Computed values

rhombohedral Ti2GaN (No. 160) by DFT-r2SCAN -> interband ε_2 at 3 eV 14, interband ε_2 at 5 eV 15
tetragonal Y2MgZrO (No. 123) by DFT-r2SCAN -> Zr-site V_zz -6.81 ×10²¹ V/m², Zr-site field-gradient asymmetry parameter 0.00, Zr quadrupolar coupling constant C_Q (absolute value) 29.0 MHz, highest nuclear quadrupole resonance frequency of zirconium 8.70 MHz, O-site V_zz 0.05 ×10²¹ V/m², O-site field-gradient asymmetry parameter 0.00
hexagonal HfTiPd4Al2 (No. 187) by DFT-r2SCAN -> Hf 5d PDOS at E_F (states/eV/Hf atom) 0.86, Ti 3d PDOS at E_F (states/eV/Ti atom) 1.67, Pd 4d PDOS at E_F (states/eV/Pd atom) 0.16, Al 3p PDOS at E_F (states/eV/Al atom) 0.72
sanguite (KCuCl3) (No. 14) by r2SCAN+rVV10 -> 11 component of the elastic stiffness tensor in Voigt notation 27.6 GPa, 12 component of the elastic stiffness tensor in Voigt notation 10.3 GPa, 13 component of the elastic stiffness tensor in Voigt notation 12.4 GPa, 22 component of the elastic stiffness tensor in Voigt notation 38.3 GPa, 23 component of the elastic stiffness tensor in Voigt notation 15.7 GPa, 33 component of the elastic stiffness tensor in Voigt notation 64.2 GPa
monoclinic MgRhGa2 (No. 14) by DFT-r2SCAN -> ρλ along the worst axis 48.5 ×10⁻¹⁶ Ω m²
tetragonal YPd2GeSi (No. 107) by DFT-r2SCAN -> Y 4d PDOS at E_F (states/eV/Y atom) 0.64, Pd 4d PDOS at E_F (states/eV/Pd atom) 0.33, Ge 4s PDOS at E_F (states/eV/Ge atom) 0.043, Ge 4p PDOS at E_F (states/eV/Ge atom) 0.35, Si 3p PDOS at E_F (states/eV/Si atom) 0.32
cubic Rb2TlRhBr6 (No. 225) by r2SCAN+rVV10 -> minimum rhodium–bromine bond distance d_min 2.49 Å, minimum thallium–bromine bond distance d_min 3.00 Å, minimum rubidium–bromine bond distance d_min 3.89 Å
hexagonal MgFe2Al9 (No. 191) by DFT-r2SCAN -> Curie–Weiss temperature 200 K
orthorhombic Cu5Sb (No. 65) by DFT-r2SCAN -> real permittivity ε′ at 633 nm -7.3, imaginary part of the dielectric function at 633 nm 12
C13H15FN2O3 (P-1) by r2SCAN+rVV10 -> average Bader volume of C 8.8 Å3, average Bader volume of H 6.3 Å3, average Bader volume of O 16.6 Å3, average Bader volume of N 8.8 Å3, average Bader volume of F 14.5 Å3
K2(OH)Br (P21/m) by DFT-r2SCAN -> non-SOC r2SCAN band gap 4.29 eV
Y2In2SeS3 (P3m1) by r2SCAN+rVV10 shifted to the HSE06 gap -> n(E ⊥ c) at 589 nm 3.09, index of refraction for c-polarized light (589 nm) 3.21
ReC2O2I2 (R-3) by r2SCAN+rVV10 -> enthalpy of formation -0.54 eV per atom
orthorhombic RhAs (No. 62) by DFT-r2SCAN -> bare Drude plasma energy 3.18 eV, unscreened plasma energy (minimum over polarisation directions) 2.53 eV, lowest bulk plasmon energy 21.59 eV, absorptance averaged over the solar spectrum in the opaque limit 48 %, visible transmittance T_vis at a film thickness of 10 nm 21 %, energy width ΔE of the hyperbolic window 0.00 eV
monoclinic TlYP2Se6 (No. 4) by r2SCAN+rVV10 -> energy above the hull (EAH) 0.0 meV per atom, cohesive energy of the solid 3.76 eV per atom, density 5.31 g/cm³, formation energy with SOC -0.746 eV per atom
orthorhombic PtP2 (No. 58) by DFT-r2SCAN -> average Bader volume of Pt 17.7 Å3, average Bader volume of P 15.2 Å3
C17H12F12N12 (I-4) by r2SCAN+rVV10 -> per-atom electron population of the occupied F(2p) states 5.2, fluorine 2p band centre (filled states only, valence band top at zero) -5.10 eV
monoclinic Ti2RhIrSb2 (No. 6), 193Ir Mössbauer spectroscopy by DFT-r2SCAN -> average isomer shift relative to Ir metal 0.59 mm/s
SrY2Mg3 (P4/mmm) by DFT-r2SCAN -> real permittivity ε′ at 633 nm -3.4, imaginary part of the dielectric function at 633 nm 13
monoclinic C6H8AgBrN2 (No. 14) by r2SCAN+rVV10 -> bulk/shear modulus ratio 3.00, longitudinal elastic wave velocity (v_l) 3.02 km s⁻¹, transverse wave speed c_T 1.45 km s⁻¹, Debye sound velocity v_D 1.63 km s⁻¹, Debye temp. 220 K, minimum phonon thermal conductivity 0.68 W m-1 K-1
trigonal Cs2KI3 (No. 164) by r2SCAN+rVV10 shifted to the HSE06 gap -> energy at which direct absorption first reaches 1 per micrometre 4.96 eV, theoretical onset–gap separation (E_onset − E_gap) 0.03 eV, energy at which direct absorption first reaches 10 per micrometre 5.46 eV, α_direct at λ = 589 nm 0.00 per μm, ideal solar cell efficiency η (thickness L = 0.5 μm, direct absorption) 0.0 %
trigonal La3Ni2Ru2P4 (No. 164) by DFT-r2SCAN (remark: metallic, and in good metals electrons carry most of the heat) -> bulk/shear modulus ratio 2.36, longitudinal elastic wave velocity (v_l) 5.38 km s⁻¹, transverse wave speed c_T 2.80 km s⁻¹, Debye sound velocity v_D 3.13 km s⁻¹, Debye temp. 350 K, minimum phonon thermal conductivity 0.86 W m-1 K-1
orthorhombic Y2Cu5Ga3 (No. 72) by DFT-r2SCAN -> per-atom electron population of the occupied Y(4d) states 2.1, barycentre of the filled part of the Y 4d band referenced to the Fermi energy -2.31 eV, per-atom electron population of the occupied Cu(3d) states 9.7, barycentre of the filled part of the Cu 3d band referenced to the Fermi energy -3.26 eV, per-atom electron population of the occupied Ga(4s) states 1.3, barycentre of the filled part of the Ga 4s band referenced to the Fermi energy -6.72 eV
Sc3PdCu2In3 (P-62m) by DFT-r2SCAN -> average Bader volume of Sc 12.1 Å3, average Bader volume of Pd 21.3 Å3, average Bader volume of Cu 21.3 Å3, average Bader volume of In 23.1 Å3
hexagonal YMgCu (No. 189) by DFT-r2SCAN -> 11 component of the elastic stiffness tensor in Voigt notation 85.8 GPa, 12 component of the elastic stiffness tensor in Voigt notation 45.7 GPa, 13 component of the elastic stiffness tensor in Voigt notation 57.3 GPa, 33 component of the elastic stiffness tensor in Voigt notation 77.2 GPa, 44 component of the elastic stiffness tensor in Voigt notation 37.1 GPa
monoclinic CaPtZn11 (No. 12) by DFT-r2SCAN -> real permittivity ε′ at 633 nm -15, imaginary part of the dielectric function at 633 nm 19
tetragonal Ba2La4Bi3N2 (No. 139) by r2SCAN+rVV10 -> real permittivity ε′ at 633 nm 9.6, imaginary part of the dielectric function at 633 nm 5.6
orthorhombic BaIn2Te2S2 (No. 66) by r2SCAN+rVV10 shifted to the HSE06 gap -> static index of refraction (electronic only) 2.48, optical permittivity ε_opt 6.17, refractive index n (λ = 589 nm) 2.71, long-wavelength birefringence 0.355, birefringence at 589 nm 0.475, energy at which direct absorption first reaches 1 per micrometre 2.80 eV
monoclinic Bi(AsF6)F2 (No. 11) by r2SCAN+rVV10 -> average Bader volume of Bi 16.4 Å3, average Bader volume of As 5.0 Å3, average Bader volume of F 14.1 Å3
ZrRhCu4 (F-43m) by DFT-r2SCAN -> interband ε_2 at 0.5 eV 63, interband ε_2 at 0.75 eV 49, interband ε_2 at 1 eV 37, interband ε_2 at 1.25 eV 44, interband ε_2 at 1.5 eV 20, interband ε_2 at 2 eV 25
monoclinic KMgPdCl6 (No. 5) by r2SCAN+rVV10 -> electron effective mass along b 6.6 m_e, effective electron mass along a* 43 m_e
monoclinic Sc2MnGe2 (No. 12) by DFT-r2SCAN -> ⟨q_Bader⟩(Sc) 1.49 e, ⟨q_Bader⟩(Mn) 0.06 e, ⟨q_Bader⟩(Ge) -1.52 e